Calculations on an Al-for-In substitution (Al(In)) in La2Pt2In in P4/mbm (1 in every 6 substituted) with DFT-PBEsol yield a substitution energy of 0.35 eV.
Calculations on neutral antisite Se on the Hg sublattice (Se(Hg)) in mercury chromium selenide in Fd-3m (28-atom simulation cell, with respect to the elemental phases) with DFT-HSE06 (remark: doubtful: it includes the strain energy of another functional's geometry) yield an E_form of 1.81 eV.
With DFT-PBEsol, we obtain for a neutral vacant Si site (Va(Si)) (next to 4 Si) in Ge3Si5 in P-4m2 (supercell of 32 atoms, under germanium-rich conditions) an E_form of 3.26 eV.
With PET-OMat-S (machine-learned potential), we obtain for Pt6Cu3NiAl6 in I4mm an incompressibility of 143 GPa.